When CsKLi2ZrSe4 (P2, No. 3) is calculated with DD-RSH-CAM, the computed band gap Eg is 4.3 eV.